In2PSb [P3m1], (11-20) surface, 4.4 Å film by PBE → γ_surf 0.28 J m-2
monoclinic SnPb2Mg3Se6 [C2/m] by GLLB-SC (remark: doubtful) → effective mass of electrons 0.29 m_e